Calculated properties

crystal & symmetry & system & theory & result \\
\hline
tetragonal Y-Zr-Ir-Al compound YZrIr2Al & I-4m2 & [001] axis strained uniaxially by +1.2% & DFT-PBEsol & density of states within about 0.2 eV of the Fermi level 0.718 states/eV per atom; energy relative to the unstrained cell 1.338 meV/atom; uniaxial stress, positive in tension 1.708 GPa \\
tetragonal scandium palladium arsenide (ScPd5As) & P4/mmm & - & DFT (LDA) & density of states within about 0.2 eV of the Fermi level 0.246 states/eV per atom \\
orthorhombic Mo-Ag compound Mo3Ag & Immm & - & LDA (VWN) & density of states within about 0.2 eV of the Fermi level 0.811 states/eV per atom; mean Fermi velocity 3.983 10⁵ m/s \\
orthorhombic IrOI2 & Immm & - & optB88-vdW & density of states within about 0.2 eV of the Fermi level 0.719 states/eV per atom; mean Fermi velocity 4.530 10⁵ m/s \\
monoclinic Au-In compound AuIn & P2_1/m & - & DFT-PBEsol & density of states within about 0.2 eV of the Fermi level 0.286 states/eV per atom; mean Fermi velocity 11.25 10⁵ m/s; Drude plasma energy (mean over directions) 7.639 eV; resistivity times mean free path, ρλ (mean over directions) 10.76 10⁻¹⁶ Ω m² \\
Sr3MgO & Pm-3m & - & WC & density of states within about 0.2 eV of the Fermi level 0.758 states/eV per atom \\
monoclinic ordered LaP0.25As0.25Sb0.5 & P2/m & - & DFT-PBEsol & density of states within about 0.2 eV of the Fermi level 0.149 states/eV per atom; shear modulus (Hill average) 35.97 GPa; Young's modulus (Hill average) 91.11 GPa; Poisson's ratio (Hill average) 0.267; longitudinal speed of sound in a polycrystal 4.279 km/s; transverse speed of sound in a polycrystal 2.414 km/s \\
tetragonal Au-Cu-Al compound Au2CuAl & P4/mmm & - & DFT (LDA) & density of states within about 0.2 eV of the Fermi level 0.264 states/eV per atom; mean Fermi velocity 11.04 10⁵ m/s; shear modulus (Hill average) 31.98 GPa; Young's modulus (Hill average) 90.31 GPa; elastic constant C11 247.2 GPa; elastic constant C12 102.6 GPa \\
trigonal Y-Pd-Al compound Y2PdAl6 & P-3m1 & - & DFT-PBEsol & density of states within about 0.2 eV of the Fermi level 0.477 states/eV per atom; shear modulus (Hill average) 43.85 GPa; Young's modulus (Hill average) 113.3 GPa; elastic constant C11 163.8 GPa; elastic constant C12 43.29 GPa; elastic constant C13 69.90 GPa \\
cubic Ru-Cu-Al compound RuCuAl2 & Fm-3m & - & PBEsol+SOC & density of states within about 0.2 eV of the Fermi level 0.403 states/eV per atom \\
tetragonal barium hafnium tantalum oxide (Ba2HfTaO6) & P4/mmm & - & PBEsol+U & density of states within about 0.2 eV of the Fermi level 0.225 states/eV per atom \\
LaAu2Ag2 & I4/mmm & - & DFT-PBEsol & density of states within about 0.2 eV of the Fermi level 0.422 states/eV per atom; shear modulus (Hill average) 22.99 GPa; Young's modulus (Hill average) 64.07 GPa; elastic constant C11 110.0 GPa; elastic constant C12 99.37 GPa; elastic constant C13 82.59 GPa \\
orthorhombic Zr4CN & Cmmm & - & DFT-HSE06 & density of states within about 0.2 eV of the Fermi level 0.398 states/eV per atom; shear modulus (Hill average) 108.2 GPa; Young's modulus (Hill average) 271.1 GPa; Poisson's ratio (Hill average) 0.252; longitudinal speed of sound in a polycrystal 7.044 km/s; transverse speed of sound in a polycrystal 4.056 km/s \\
Y2PdNiAl4 & Amm2 & on the lattice of Y2PdAuAl4 & AM05 & density of states within about 0.2 eV of the Fermi level 0.530 states/eV per atom \\
Mn2RhIn & F-43m & on the lattice of Mn2CoIn & DFT-HSE06 & density of states within about 0.2 eV of the Fermi level 0.330 states/eV per atom; spin polarisation near the Fermi level 4.93 %; largest spin moment on one atom 4.357 μB \\
InNiBi & F-43m & - & DFT-PBEsol & density of states within about 0.2 eV of the Fermi level 0.419 states/eV per atom; mean Fermi velocity 7.681 10⁵ m/s; shear modulus (Hill average) 28.97 GPa; Young's modulus (Hill average) 78.01 GPa; elastic constant C11 142.4 GPa; elastic constant C12 55.64 GPa \\